Simulation summary

Within SevenNet-l3i5+D3(BJ) (machine-learned potential), In$_4$AlAs$_3$Sb$_2$ (space group Cm) is found to have a Debye temperature from elastic constants of 199.2 K.